According to DFT (r2SCAN), CaAl5P3 [R3m] has a volume of 21.9 A^3/atom.

According to DFT (r2SCAN), LaTa2NbN6 [C2/m] (no spin) has a volume of 13.3 A^3/atom.